DFT results

When Cl3 H2 P1 (P1, #1) is calculated with r2SCAN+D3, the density is 1.79 g/cm³.

We ran r2SCAN on Ag1 Na1 Se1 (P6₃mc, #186) and found that its density is 4.56 g/cm³, its energy above competing phases is 82 meV/atom and its cohesive energy is 2.82 eV/atom.

We ran r2SCAN on SrFeO4 (I41/a) and found that its density is 4.18 g/cm³, its energy above competing phases is 69 meV/atom and its cohesive energy is 4.81 eV/atom.

We ran PBE on LiMnVF6 (P42nm) and found that its density is 3.47 g/cm³, its energy above competing phases is 7 meV/atom and its cohesive energy is 4.69 eV/atom. In the lab, LiMnVF6 (trigonal, LiMnGaF6 type, P321) shows a density of 3.705 g/cm³ (X-ray density).

When Al5 Au1 Y3 (P-62m, #189) is calculated with r2SCAN, the density is 5.29 g/cm³, the energy above competing phases is 28 meV/atom, the cohesive energy is 4.40 eV/atom and the states at Fermi level is 0.33 per eV per atom.

We ran r2SCAN on Cs1 Po6 Sn2 Tl1 (P1, #1) and found that its density is 6.91 g/cm³, its energy above competing phases is 42 meV/atom and its cohesive energy is 2.52 eV/atom.

We ran r2SCAN+rVV10 on barium hexafluoroplumbate(IV) (R-3, #148) and found that its density is 6.52 g/cm³ and its cohesive energy is 4.34 eV/atom.

We ran r2SCAN on Co1 Ir1 Mn1 Si1 (F-43m, #216) and found that its density is 11.23 g/cm³, its energy above competing phases is -12 meV/atom, its cohesive energy is 5.50 eV/atom and its states at Fermi level is 0.22 per eV per atom.